First-principles data

With HSE06, we obtain for Se substituting for P in RbZnP (space group P-6m2) (1 in 12) a calculated max. energy gap near E_F of 1.402 eV and a calculated occupied-unoccupied gap of 0.000 eV.

With r2SCAN, we obtain for a substitutional Cl impurity at the Se site (Cl(Se)) (next to 1 Cd, 2 In and 1 Li) in CdInLiSe3 (space group Cm, No. 8) (1 of 18 replaced) a cell parameter a of 14.05 Å, a b lattice parameter of 4.311 Å, a cell length c of 5.975 Å, an average distance from the impurity site to the 4 nearest atoms of 2.739 Å and a relative change in mean atomic volume of 0.889 %.

With r2SCAN, we obtain for Al3La2SiZn4 (space group P-4m2, No. 115) a density of states within about 0.4 eV of the Fermi energy of 0.276 states/eV per atom.

Calculations on a 2D form of At3In (space group C2/m, No. 12) (layer count 2) with HSE06+D3 yield a calculated bandgap of 2.05 eV.

With r2SCAN, we obtain for the (001) surface of AuCuPd3 (space group C2/c, No. 15) (4.5 Å slab) a work function of 5.23 eV.

Calculations on Al6P5As (space group C222) with PET-OMat-S (machine-learned potential) yield a compression modulus of 80 GPa.

With r2SCAN, we obtain for a neutral O monovacancy (V(O)) (site 6 of 8) in In2Mg3O8Sn (space group Cm, No. 8) (simulation box of 28 atoms) a mean outward displacement of first-shell atoms from the defect site of -0.019 Å and a maximum change in position of a host atom of 0.259 Å.

Calculations on the (110) surface of KBaHgSb (space group F-43m) (14.4 Å film) with HSE06 yield an ionisation energy of 3.26 eV.